[PBEsol ΔSCF on r2SCAN+rVV10 geometries] low-cristobalite SiO₂ (101) facet carrying trimethylsilyloxy groups at 2.4/nm² and OH at 2.4/nm², N atom (in a molecule with no bond to the surface; bonded to 2 C; accepting an H bond from O) of intact adsorbed imidazole, surface concentration Γ = 0.61 nm⁻² (remark: its lab check passed, but had no case like this; one of several forms of this termination): N 1s BE (vs. E_vac of the adsorbate-free surface, one-point calibration to experiment) = 404.00 eV